[r2SCAN meta-GGA] Ga1 Hf1 Zn1 in C2/m: absorption of a small sphere in water (400 to 700 nm) = 12 μm²/μm³, absorption of a small sphere in water (700 to 1350 nm) = 5.8 μm²/μm³
[r2SCAN meta-GGA] argyrodite-type Ag8SiS6 in Pna2_1: nearest neighbours (Si–S) = 2.13 Å, nearest neighbours (Ag–S) = 2.44 Å